First-principles data

Q: What does transition-state theory on rev-vdW-DF2//r²SCAN+rVV10 give for the reaction Hf(MeCp)2Me2 → C14H19Hf* + H* (by C-H scission; Hf(MeCp)2Me2 = dimethylbis(methylcyclopentadienyl)hafnium) on bare TiSi2(001) in the C54 phase (1.57 nm² surface unit cell, gas-phase pressure of 10 Pa) (remark: this method missed its lab check on sticking probabilities; the slab has a lower form)?
A: The log10 of the reactive uptake coefficient at 250 °C is 0.0.

Task: estimate the ωB97M-V//r²SCAN+rVV10 result for the reaction [CHO2]* + HfCl4 → Cl* + [CHO2]HfCl3* at a full inhibitor layer of HCOOH (bound by HCOOH + OH* → CHO2* + H2O; 6.7 per nm²) on amorphous HfO2 surface with an OH density of 6.7 nm⁻² (supercell area of 1.19 nm²) (remark: not checked against measurements; in the adsorbed product the ligand only bridges to the surface; one patch of a glass that a learned potential made).
Answer: reaction energy with the products still adsorbed, referenced to the separated reactants -1.49 eV

Q: What does transition-state theory on optB88-vdW//r²SCAN+rVV10 give for the reaction SiMe2(nOct)(NMe2) → C12H28NSi* + H* (by C-H scission, with the H going to the surface's N; SiMe2(nOct)(NMe2) = (dimethylamino)dimethyl(octyl)silane) on bare TiN(100) (1.78 nm² cell, gas at 10 Pa) (remark: r2SCAN+rVV10 missed its lab check on sticking probabilities; crowded by its periodic images; the product can fall back, so it assumes a further step that takes 1 s; with estimated vibrations)?
A: The lg(r_net / s⁻¹) per site, competing pathways excluded, T = 150 °C is -11.7, the lg(r_net / s⁻¹) per site, competing pathways excluded, T = 250 °C is -9.4, the lg(r_net / s⁻¹) per site, competing pathways excluded, T = 350 °C is -9.9 and the lg(r_net / s⁻¹) per site, competing pathways excluded, T = 450 °C is -10.8.

Task: estimate the r²SCAN+rVV10 result for an inhibitor layer of butanethiol (bound by BuSH + OH* → C4H9S* + H2O) on GaN(0001) with 3/4 ML OH and 1/4 ML H2O on the top-layer Ga atoms (lateral cell area 1.05 nm², 1.0 molecules per square nanometre) (remark: the slab has a lower form; this layer may not form).
Answer: van der Waals surface coverage 0.26, diameter of the largest pinhole in the layer 6.6 Å and mean top-atom height of the adsorbed molecules above the surface 4.5 Å

Task: estimate the optB88-vdW//r²SCAN+rVV10 result for the reaction O-H* + MoCl5 → O-MoCl4* + HCl at a full inhibitor layer of FC6H4NH2 (bound by FC6H4NH2 + OH* → C6H5NF* + H2O; 3.6 per nm²), less one molecule per cell, on amorphous Al2O3 with 7.2 OH per nm² (1.11 nm² cell) (remark: not checked against measurements; one patch of a glass that a learned potential made; the slab has a lower form).
Answer: transition-state energy relative to the separated reactants -0.52 eV, reaction barrier from the adsorbed state 0.70 eV and ETS(inhibited) − ETS(uninhibited), each at its best site 0.71 eV

Q: What does transition-state theory on r²SCAN+rVV10 give for MoCl5 adsorbed on a full inhibitor layer of aniline (bound by aniline → C6H6N* + ½ H2; 3.7 per nm²) on clean (110) surface of copper (1.08 nm² surface unit cell, gas-phase pressure of 10 Pa) (remark: not checked against measurements; each molecule is taken to wait as the bound ion; it binds more strongly between the inhibitors; the adsorbed precursor is ionized, so this holds only at about one per cell; with estimated vibrations)?
A: The base-10 logarithm of the equilibrium fractional coverage of the intact adsorbate at 400 °C, without reactions is -2.2.

Q: What does transition-state theory on r²SCAN+rVV10 give for the reaction Mo(cht)(CO)3 → Mo(cht)(CO)2* + CO* (Mo(cht)(CO)3 = tricarbonyl(cycloheptatriene)molybdenum) at a full inhibitor layer of butanal (bound by butanal → C4H7O* + ½ H2; 4.0 per nm²), less one molecule per cell, on clean (110) surface of tungsten (1.48 nm² surface unit cell, gas-phase pressure of 10 Pa) (remark: not checked against measurements; a higher saddle may lie on the way; from a constrained structure, not a true saddle; the inhibitors move aside, over an unknown barrier; with estimated vibrations)?
A: The Arrhenius activation energy of the reaction from the adsorbed state at 250 °C is 0.68 eV, the log10 of the attempt frequency for reaction from the adsorbed state in s⁻¹ at 250 °C is 13.4, the base-10 logarithm of the unimolecular rate constant from the adsorbed state in s⁻¹ at 250 °C is 6.9 and the log10 of the forward turnover frequency in s⁻¹ at 250 °C, neglecting the reverse reaction is 4.1.

Task: estimate the transition-state theory on HSE06-D3(BJ)//r²SCAN+rVV10 result for the reaction Ru(CO)3(tmm·H)* + H2 → Ru(CO)2(tmm·H)(H2)* + CO on amorphous MoO3 with 4.1 OH per nm² (a model of molybdenum's native oxide), carrying the product of O-H* + Ru(tmm)(CO)3 → O-Ru(CO)3(tmm·H)* (1.46 nm² surface unit cell, gas-phase pressure of 10 Pa) (remark: not checked against measurements; one patch of a glass that a learned potential made; the ligand could probably leave far faster unaided; with estimated vibrations).
Answer: Arrhenius activation energy of the reaction from the adsorbed state at 250 °C 1.49 eV, base-10 logarithm of the unimolecular rate constant from the adsorbed state in s⁻¹ at 250 °C -0.9, decadic logarithm of the reverse reaction rate constant, k in s⁻¹, at 250 °C 7.8 and log10 of the reactive uptake coefficient at 250 °C -12.1

Task: estimate the transition-state theory on rev-vdW-DF2//r²SCAN+rVV10 result for the reaction Ru(EtCp)2 → C14H17Ru* + H* (by C-H scission, with the H going to the surface's O; Ru(EtCp)2 = bis(ethylcyclopentadienyl)ruthenium) at a full inhibitor layer of aniline (bound by aniline → C6H6N* + ½ H2; 4.0 per nm²), less one molecule per cell, on O-precovered Ru(0001) (θ = 0.25 ML, hcp hollows, 2×2 structure) (1.76 nm² surface unit cell, gas-phase pressure of 10 Pa) (remark: not checked against measurements; an unconfirmed saddle; with estimated vibrations).
Answer: base-10 logarithm of the unimolecular rate constant from the adsorbed state in s⁻¹ at 250 °C 4.0

Q: What does transition-state theory on rev-vdW-DF2//r²SCAN+rVV10 give for the reaction O-[C3H9Si]* + Mn(iPr-amd)2 → O-Mn(iPr-amd)* + [C3H9Si]iPr-amd (Mn(iPr-amd)2 = bis(N,N'-diisopropylacetamidinato)manganese) at a full inhibitor layer of (dimethylamino)trimethylsilane (bound by SiMe3(NMe2) + H* → SiC3H9* + C2H7N; 0.7 per nm²) on methylated amorphous SiO2 as a model for SiOCH, with 2.8 Si–CH3 nm⁻² and 1.4 OH nm⁻² (1.45 nm² surface unit cell, gas-phase pressure of 10 Pa) (remark: not checked against measurements; one patch of a glass that a learned potential made; the slab may have a lower form; with estimated vibrations)?
A: The lg(r_net / s⁻¹) per site, competing pathways excluded, T = 150 °C is -23.8, the lg(r_net / s⁻¹) per site, competing pathways excluded, T = 250 °C is -20.6 and the lg(r_net / s⁻¹) per site, competing pathways excluded, T = 350 °C is -18.3.

Task: estimate the transition-state theory on rev-vdW-DF2//r²SCAN+rVV10 (no better than guessing on published processes) result for the initial uptake of (1,3-cyclohexadiene)(p-cymene)ruthenium with no inhibitor on bare Pt(111) versus amorphous SiO2 with 4.1 OH per nm² (precursor at 10 Pa) (remark: this method missed its lab check on sticking probabilities; first steps on ideal surfaces, not a film's selectivity; one patch of a glass that a learned potential made; the limits are for a further step that takes 1 s or no time; the slab has a lower form; this approach missed its lab check on selectivity; uptake on Pt(111) may be too high; uptake on SiO2 may be too low).
Answer: lower estimate of log10 of the relative uptake rate, Pt(111) vs. SiO2, at T = 150 °C 3.1, lower estimate of log10 of the relative uptake rate, Pt(111) vs. SiO2, at T = 250 °C 3.9, lower estimate of log10 of the relative uptake rate, Pt(111) vs. SiO2, at T = 350 °C 4.4, maximum log10 ratio of uptake rates, Pt(111) over SiO2, at 150 °C (upper bound) 9.8, maximum log10 ratio of uptake rates, Pt(111) over SiO2, at 250 °C (upper bound) 11.8 and maximum log10 ratio of uptake rates, Pt(111) over SiO2, at 350 °C (upper bound) 12.4

Task: estimate the transition-state theory on rev-vdW-DF2//r²SCAN+rVV10 (no better than guessing on published processes) result for the initial uptake of bis(hexafluoroacetylacetonato)copper with no inhibitor on bare Cu(111) versus methylated amorphous SiO2 (a model of SiOCH), with 2.8 Si-CH3 and 1.4 OH per nm² (precursor at 10 Pa) (remark: this method missed its lab check on sticking probabilities; first steps on ideal surfaces, not a film's selectivity; one patch of a glass that a learned potential made; the limits are for a further step that takes 1 s or no time; the slab may have a lower form; this approach missed its lab check on selectivity; uptake on Cu(111) may be too high).
Answer: lower estimate of log10 of the relative uptake rate, Cu(111) vs. SiOCH, at T = 250 °C 6.6, lower estimate of log10 of the relative uptake rate, Cu(111) vs. SiOCH, at T = 350 °C 3.7, maximum log10 ratio of uptake rates, Cu(111) over SiOCH, at 250 °C (upper bound) 8.8 and maximum log10 ratio of uptake rates, Cu(111) over SiOCH, at 350 °C (upper bound) 8.4

Q: What does transition-state theory on HSE06-D3(BJ)//r²SCAN+rVV10 give for the reaction O-H* + RuO4 → O-RuO3(OH)* on amorphous InGaZnO4 with 6.9 OH per nm² (1.16 nm² cell, gas at 10 Pa) (remark: r2SCAN+rVV10 missed its lab check on sticking probabilities; its electronic state is in doubt; one patch of a glass that a learned potential made; the slab has a lower form; with estimated vibrations)?
A: The base-10 logarithm of the unimolecular rate constant from the adsorbed state in s⁻¹ at 250 °C is -1.7.

Q: What does transition-state theory on rev-vdW-DF2//r²SCAN+rVV10 give for H2 adsorbed on amorphous Ta2O5 with 4.7 OH per nm², carrying the product of O-H* + MoO2(acac)2 → O-MoO2(acac)* + Hacac (1.27 nm² cell, gas at 10 Pa) (remark: not checked against measurements; one patch of a glass that a learned potential made; the precursor's own reaction is doubtful; the reference surface relaxed to a lower form; the slab has a lower form)?
A: The base-10 logarithm of the equilibrium fractional coverage of the intact adsorbate at 250 °C, without reactions is -7.9.

Task: estimate the transition-state theory on optB88-vdW//r²SCAN+rVV10 result for the reaction O-H* + HfCl4 → O-HfCl3* + HCl at a full inhibitor layer of acetylacetone (enol) (bound by Hacac + OH* → C5H7O2* + H2O; 2.8 per nm²), less one molecule per cell, on Cu2O(100) with 5.6 bridging OH per nm² (a model of copper's native oxide) (1.43 nm² cell, gas at 10 Pa) (remark: not checked against measurements; the inhibitors move aside, over an unknown barrier; with estimated vibrations).
Answer: Arrhenius activation energy of the reaction from the adsorbed state at 250 °C 1.11 eV and log10 of the reactive uptake coefficient at 250 °C 0.0

Task: estimate the transition-state theory on HSE06-D3(BJ)//r²SCAN+rVV10 result for the reaction Ru(EtCp)* + H2 → RuH* + EtCpH on Si(100)-(2×1), with one H on each dimer atom, carrying the product of Si-H* + Ru(EtCp)(dmpd) → Si-Ru(EtCp)* + Hdmpd (1.18 nm² surface unit cell, gas-phase pressure of 10 Pa) (remark: not checked against measurements; other bonds change too; the product can fall back, so it assumes a further step that takes 1 s; the reference surface relaxed to a lower form; the saddle may be that of another motion).
Answer: lg(r_net / s⁻¹) per site, competing pathways excluded, T = 150 °C -5.1, lg(r_net / s⁻¹) per site, competing pathways excluded, T = 250 °C -4.1, lg(r_net / s⁻¹) per site, competing pathways excluded, T = 350 °C -2.4 and lg(r_net / s⁻¹) per site, competing pathways excluded, T = 450 °C -0.5